First-principles data

HSE predicts that KCu₃Se₂ in C2/m, monoclinic has a calculated least direct gap of 1.07 eV and a calculated band gap with spin-orbit coupling of 1.02 eV.
r²SCAN gives Zr₂S in P6₃/mmc, hexagonal a volume of 20.4 Å³/atom.
r²SCAN gives CrMnCoSi in F4̄3m, cubic a bulk modulus of 164 GPa.
r²SCAN predicts that a (101̄0) slab of Nd₂Ni₁₂P₇ in P6̄, hexagonal (without spin polarization) has a surface energy of 1.28 J/m2.